First-principles data

- MgZr<sub>3</sub>Ir<sub>4</sub> (#166): r2SCAN Zr 4d orbital occupancy per atom 3.0, occupied Zr 4d band centre relative to E<sub>F</sub> -3.69 eV, Ir 5d orbital occupancy per atom 8.1, occupied Ir 5d band centre relative to E<sub>F</sub> -3.43 eV
- Rb<sub>4</sub>ZnSb<sub>2</sub> (#166): r2SCAN+rVV10 Rb 4p orbital occupancy per atom 6.0, centroid of the occupied Rb 4p PDOS (E<sub>VBM</sub> = 0) -11.90 eV, Zn 3d orbital occupancy per atom 10, centroid of the occupied Zn 3d PDOS (E<sub>VBM</sub> = 0) -6.80 eV, Sb 5s orbital occupancy per atom 1.8, centroid of the occupied Sb 5s PDOS (E<sub>VBM</sub> = 0) -7.91 eV
- LaCu2Zn (R-3m): r2SCAN La 5d orbital occupancy per atom 2.5, occupied La 5d band centre relative to E<sub>F</sub> -2.10 eV, La 4f orbital occupancy per atom 0.2, occupied La 4f band centre relative to E<sub>F</sub> -1.87 eV, Cu 3d orbital occupancy per atom 9.7, occupied Cu 3d band centre relative to E<sub>F</sub> -3.31 eV
- Ba<sub>2</sub>Ca<sub>2</sub>Mg<sub>15</sub> (#166): r2SCAN Ba 5p orbital occupancy per atom 6.0, occupied Ba 5p band centre relative to E<sub>F</sub> -13.95 eV
- YIn<sub>3</sub>Se<sub>6</sub> (#11): r2SCAN+rVV10 Y 4d orbital occupancy per atom 1.8, In 5s orbital occupancy per atom 1.0, centroid of the occupied In 5s PDOS (E<sub>VBM</sub> = 0) -5.95 eV, In 5p orbital occupancy per atom 1.6, Se 4p orbital occupancy per atom 4.6, centroid of the occupied Se 4p PDOS (E<sub>VBM</sub> = 0) -2.40 eV
- C10H11NO4S (P-1): r2SCAN+rVV10 C 2p orbital occupancy per atom 2.8, centroid of the occupied C 2p PDOS (E<sub>VBM</sub> = 0) -4.85 eV, H 1s orbital occupancy per atom 0.6, centroid of the occupied H 1s PDOS (E<sub>VBM</sub> = 0) -5.23 eV, O 2p orbital occupancy per atom 4.5, centroid of the occupied O 2p PDOS (E<sub>VBM</sub> = 0) -4.06 eV
- HfIrPtCu (Pmmm): r2SCAN Hf 5d orbital occupancy per atom 3.0, occupied Hf 5d band centre relative to E<sub>F</sub> -4.21 eV, Ir 5d orbital occupancy per atom 8.1, occupied Ir 5d band centre relative to E<sub>F</sub> -3.34 eV, Pt 5d orbital occupancy per atom 8.9, occupied Pt 5d band centre relative to E<sub>F</sub> -4.37 eV
- BiNi<sub>2</sub>Te<sub>3</sub> (#166): r2SCAN+rVV10 Te 5s orbital occupancy per atom 1.9, occupied Te 5s band centre relative to E<sub>F</sub> -11.84 eV, Te 5p orbital occupancy per atom 4.2, occupied Te 5p band centre relative to E<sub>F</sub> -3.62 eV
- CaAg<sub>5</sub>Zn<sub>7</sub> (#44): r2SCAN Ag 4d orbital occupancy per atom 9.9, occupied Ag 4d band centre relative to E<sub>F</sub> -5.32 eV, Zn 3d orbital occupancy per atom 10, occupied Zn 3d band centre relative to E<sub>F</sub> -7.57 eV
- Sc<sub>10</sub>Ge<sub>3</sub>As<sub>3</sub> (#189): r2SCAN Sc 3d orbital occupancy per atom 1.9, occupied Sc 3d band centre relative to E<sub>F</sub> -1.90 eV, Ge 4s orbital occupancy per atom 1.4, occupied Ge 4s band centre relative to E<sub>F</sub> -8.91 eV, Ge 4p orbital occupancy per atom 3.4, occupied Ge 4p band centre relative to E<sub>F</sub> -2.61 eV
- Sr<sub>5</sub>TaN<sub>5</sub> (#57): r2SCAN Ta 5d orbital occupancy per atom 3.0, centroid of the occupied Ta 5d PDOS (E<sub>VBM</sub> = 0) -2.52 eV, N 2p orbital occupancy per atom 4.6, centroid of the occupied N 2p PDOS (E<sub>VBM</sub> = 0) -1.38 eV
- La<sub>2</sub>ScRh<sub>4</sub>Ga<sub>3</sub> (#115): r2SCAN La 5d orbital occupancy per atom 2.0, occupied La 5d band centre relative to E<sub>F</sub> -2.57 eV, La 4f orbital occupancy per atom 0.2, occupied La 4f band centre relative to E<sub>F</sub> -1.85 eV, Sc 3d orbital occupancy per atom 1.7, occupied Sc 3d band centre relative to E<sub>F</sub> -2.29 eV
- V<sub>3</sub>Co<sub>3</sub>Ga<sub>2</sub> (#224): r2SCAN V 3d orbital occupancy per atom 4.0, occupied V 3d band centre relative to E<sub>F</sub> -2.10 eV, Co 3d orbital occupancy per atom 7.9, occupied Co 3d band centre relative to E<sub>F</sub> -2.26 eV, Ga 4s orbital occupancy per atom 1.2, occupied Ga 4s band centre relative to E<sub>F</sub> -7.83 eV
- alpha-Mg3Bi2 (P-3m1): r2SCAN+rVV10 Bi 6s orbital occupancy per atom 1.9, centroid of the occupied Bi 6s PDOS (E<sub>VBM</sub> = 0) -11.01 eV, Bi 6p orbital occupancy per atom 4.9, centroid of the occupied Bi 6p PDOS (E<sub>VBM</sub> = 0) -2.50 eV
- Cu<sub>3</sub>MgNi<sub>4</sub>O<sub>12</sub> (#204): r2SCAN+U Cu 3d orbital occupancy per atom 9.1, occupied Cu 3d band centre relative to E<sub>F</sub> -4.20 eV, Ni 3d orbital occupancy per atom 8.0, occupied Ni 3d band centre relative to E<sub>F</sub> -3.84 eV, O 2p orbital occupancy per atom 5.0, occupied O 2p band centre relative to E<sub>F</sub> -3.47 eV
- Sr<sub>2</sub>TiSnO<sub>6</sub> (#225): r2SCAN O 2p orbital occupancy per atom 5.1, centroid of the occupied O 2p PDOS (E<sub>VBM</sub> = 0) -2.10 eV